{"compound": "monolayer of MoS2, then modified (S replaced by 2 O: 11.5 per nm²)", "system": "recoil ejection of MoO4 from the surface, kick along the outward normal to the group MoO4 as a whole with ligands that it shared with its neighbours, which has 2 Mo-O and 3 O-Mo bonds to the surface and whose Mo lies 1.85 Å below the highest atom, 1.40 nm² cell at 0 K, one trajectory after a recoil of 24.06 eV, the departing fragment being the kicked atoms with any ligands that hung on them, less any that have broken away", "method": "r2SCAN molecular dynamics", "surface-ward force on the departing fragment at 9.73 fs [eV/Å]": 6.56, "surface-ward force on the departing fragment at 20.14 fs [eV/Å]": 6.71, "surface-ward force on the departing fragment at 30.7 fs [eV/Å]": 4.85, "surface-ward force on the departing fragment at 42.78 fs [eV/Å]": 3.70, "surface-ward force on the departing fragment at 57.12 fs [eV/Å]": 3.84, "surface-ward force on the departing fragment at 69.76 fs [eV/Å]": 3.96}
{"compound": "fluorinated α-Al2O3(0001), with 15.3 bridging F per nm², then modified (O replaced by 2 F: 2.2 per nm²)", "system": "recoil ejection of AlF from the surface, outward normal recoil of the entire AlF group, E = 13.36 eV (4 Al-F bonds to the substrate, Al depth 1.34 Å from the topmost atom), 1.37 nm² lateral cell, 0 K, 1 trajectory, ejected fragment = kicked atoms + ligands carried along − any that split off", "method": "r2SCAN molecular dynamics", "surface-ward force on the departing fragment at 7.25 fs [eV/Å]": 5.13, "surface-ward force on the departing fragment at 14.82 fs [eV/Å]": 5.45, "surface-ward force on the departing fragment at 23.25 fs [eV/Å]": 5.29, "surface-ward force on the departing fragment at 35.69 fs [eV/Å]": 4.00, "surface-ward force on the departing fragment at 48.05 fs [eV/Å]": -2.45, "surface-ward force on the departing fragment at 61.67 fs [eV/Å]": 2.65}
{"compound": "monoclinic HfO2 (-111) surface, originally unterminated, in which S replaces O at 3.1 per square nanometre", "system": "recoil ejection of HfS from the surface, one trajectory at a recoil energy of 17.27 eV, collective outward-normal kick to HfS including bridging ligands, 4 Hf-O, 1 Hf-S and 1 S-Hf surface bonds, Hf 1.48 Å below the highest atom, 1.31 nm² cell, 0 K, departing species defined as the kicked atoms and any ligands hanging on them, excluding any that split off", "method": "r2SCAN molecular dynamics", "remark": "may be off, as the trajectory didn't conserve energy well", "surface-ward force on the departing fragment at 140.83 fs [eV/Å]": 0.25, "surface-ward force on the departing fragment at 182.83 fs [eV/Å]": 3.22, "surface-ward force on the departing fragment at 245.82 fs [eV/Å]": 0.86, "surface-ward force on the departing fragment at 314.82 fs [eV/Å]": 0.47}
{"compound": "p(2×2)-reconstructed Ge(100) slab (initially adsorbate-free, tilted dimers) with O added at a surface density of 3.1 nm⁻²", "system": "recoil ejection of Ge from the surface, kick along the outward normal to the Ge atom, which has 1 Ge-Ge and 3 Ge-O bonds to the surface and is outermost, 1.28 nm² cell at 0 K, one trajectory after a recoil of 4.322 eV, the departing fragment being the kicked atoms with any ligands that hung on them, less any that have broken away", "method": "r2SCAN molecular dynamics", "remark": "may be off, as the trajectory didn't conserve energy well", "surface-ward force on the departing fragment at 16.39 fs [eV/Å]": 3.03, "surface-ward force on the departing fragment at 34.39 fs [eV/Å]": 1.44, "surface-ward force on the departing fragment at 58.39 fs [eV/Å]": 2.01, "surface-ward force on the departing fragment at 88.39 fs [eV/Å]": 0.75, "surface-ward force on the departing fragment at 124.39 fs [eV/Å]": -0.02, "surface-ward force on the departing fragment at 169.39 fs [eV/Å]": 1.67}